DFT results

Task: estimate the DD-PBE0 result for oxygen vacancy in amorphous In–La–O (In:La = 5:1) (mean over sites, EF = E_CBM, vs. ½O₂) (remark: a learned potential made the glass; not checked against measurements).
Answer: energy of formation for charge state +2 3.48 eV

Q: What does r2SCAN on HSE06 geometries give for Zn-site Ir in B4 ZnO (charge +1, spin 1, about Cs symmetry, nucleus: O with 3 Zn at 1.96 to 1.99 Å and 1 Ir at 2.14 Å, 2.14 Å from the atom with the most spin) (remark: in a test radical the isotropic part was over 25% off the all-electron value)?
A: The ¹⁷O isotropic hyperfine coupling constant is -59.8 MHz and the electron–nuclear dipolar coupling constant T for ¹⁷O (A∥ = A_iso + 2T) is -9.22 MHz.